With r2SCAN, we obtain for CuNdO3(111) [Pbcm] (on: anion) an E_ads(H) on an anion of -1.90 eV. Calculations on N2Nb3 [I4/mmm] with r2SCAN yield a shear modulus of 111 GPa and a Young's modulus E of 294 GPa. With r2SCAN, we obtain for Li3LaAs2 [Pmn21] an average volume per atom of 20.5 Å3/atom. With r2SCAN, we obtain for Ge3Y [Cmcm] a crystal density of 6.15 g/cc, an E_compound − E_competing phases of 41 meV atom⁻¹ and a Fermi-level density of states of 0.30 per eV per atom. Calculations on AsOYZn [R-3m] with HSE06 yield a magnetization M of 0.00 μ_B/atom. Calculations on RbSbZn [P4/nmm] with r²SCAN+rVV10 yield an average volume per atom of 30.3 Å3/atom. Calculations on CHf2N4 [P-3m1] with HSE06 yield a theoretical Eg (direct) of 3.87 eV and a theoretical band gap with SOC of 3.54 eV. With r²SCAN+rVV10, we obtain for La4LiTe5 [I4] a magnetization M of 0.00 μ_B/atom. Calculations on BaP2Si [C2/c] with HSE06 yield a theoretical Eg (direct) of 1.45 eV and a theoretical band gap with SOC of 1.44 eV. Calculations on GaKO6Ti2 [Cmcm] with r²SCAN+rVV10 yield a crystal density of 3.84 g/cc, an E_compound − E_competing phases of 23 meV atom⁻¹ and an atomisation energy per atom of 5.98 eV/atom. Calculations on rock salt CdS [Fm-3m] with G0W0@r²SCAN (with r²SCAN's spin-orbit coupling added) yield a minimum vertical band gap from one-shot GW with spin-orbit coupling of 2.76 eV and a theoretical minimum direct gap minus fundamental gap from G0W0 with spin-orbit coupling of 1.40 eV. Calculations on HoTe3 [P-3m1] with r²SCAN+D4 yield a crystal density of 6.70 g/cc. With r2SCAN, we obtain for Ca2O4Pb [Fd-3m] a crystal density of 5.51 g/cc, an E_compound − E_competing phases of 86 meV atom⁻¹ and an atomisation energy per atom of 4.90 eV/atom. Calculations on Nb12NiSi5 [I422] with r2SCAN yield a crystal density of 7.49 g/cc, an E_compound − E_competing phases of 6 meV atom⁻¹, an atomisation energy per atom of 6.42 eV/atom and a Fermi-level density of states of 0.65 per eV per atom. With r2SCAN, we obtain for NiRh3(100) [Pm-3m] a surface energy γ of 2.55 J/m^2. With a learned potential, on a structure that the potential relaxed and DFT didn't, we obtain for Mg6In2O9 [P-31m] a V_MLIP (MLIP-relaxed geometry, not DFT-relaxed) of 10.38 Å3/atom, a MLFF formation energy E_form of the MLFF-optimised structure without DFT re-optimisation of -2.694 eV/atom and a ML-potential decomposition energy (negative if stable, structure relaxed by the potential and not by DFT) of 75 meV atom⁻¹. With r2SCAN, we obtain for HfTi2 [P6/mmm] a maximum on-site magnetic moment of 0.71 Bohr magnetons, a saturation magnetisation μ_0M_s of 0.00 T, an absolute spin polarisation at the Fermi level of 0.00 % and a ferromagnetic stabilization energy relative to the lowest competing magnetic order of -15.7 meV per magnetic atom. With r2SCAN, we obtain for AuCdMn [I4mm] a magnetization M of 1.49 μ_B/atom. With r2SCAN, we obtain for Al3MgNa6O12ScSn [C2] a ΔEf of -2.61 eV/atom. Calculations on LaLiO3 [P21/c] with r2SCAN yield a crystal density of 4.91 g/cc, an E_compound − E_competing phases of 116 meV atom⁻¹ and an atomisation energy per atom of 5.19 eV/atom. Calculations on S5Se3Sn4 [R3m] with r²SCAN+rVV10 yield a magnetization M of 0.00 μ_B/atom. With r2SCAN, we obtain for Ge3La2Th2 [I213] an incompressibility of 70 GPa. Calculations on GeH8O16Si3Sr4 [C2] with HSE06 with spin-orbit coupling where it matters, at 300 K yield a conduction-band DOS effective mass from HSE06 of 0.48 m₀. Calculations on Li15W4O20 [P-1] with r²SCAN+U (remark: the magnetic order is undecided) yield a magnetization M of 0.03 μ_B/atom. Calculations on As4Ho3O16Tl [Pmmn] with r²SCAN+rVV10 yield a me* of 0.58 m₀. With r²SCAN+rVV10, we obtain for Cd15Hg11Se6Te20 [R3m] a ΔEf of -0.38 eV/atom. With HSE06, we obtain for wurtzite BSb a theoretical VBM–CBM gap of 1.35 eV. Calculations on CdO6Sb2(10-11) [P321] with r2SCAN (remark: may be polar) yield a surface energy γ of 1.25 J/m^2. Calculations on MoNbNi3Si [P63mc] with r2SCAN yield a theoretical VBM–CBM gap of 0.00 eV. Calculations on Pd16Si7Ta6 [Fm-3m] with r2SCAN yield a crystal density of 11.58 g/cc, an E_compound − E_competing phases of 158 meV atom⁻¹, an atomisation energy per atom of 5.50 eV/atom and a Fermi-level density of states of 0.58 per eV per atom. Calculations on NSc3Zr [R-3m] with r2SCAN yield a shear modulus of 53 GPa and a Young's modulus E of 133 GPa. With r2SCAN, we obtain for NiPZn [F-43m] a ΔEf of -0.30 eV/atom.